| formula | system | functional | potential energy over the perfect crystal's (at 443.43 fs) [eV] |
|---|---|---|---|
| WS2 (tungsten disulphide) | S primary knock-on atom (PKA), 2H polytype, bonded to 3 W, 150-atom supercell at 0 K, r2SCAN+rVV10 lattice, recoil along [-1 0.24 0.76 0.03], 38° off a bond direction, passing 0.9 Å from the S atom 3.0 Å ahead, single trajectory at 20.6 eV recoil | r²SCAN molecular dynamics | 11.69 |